Simulation summary

Within r2SCAN+D3(BJ), Y<sub>6</sub>Cu<sub>2</sub>ZnAg<sub>3</sub> (space group I4mm) (remark: doubtful: the k-mesh, or the interpolation on it, may be too coarse) is found to have an energy of mixing from Y3CuZn2 and Y3CuAg2 in the P4/mmm structure of 4.034 meV/atom.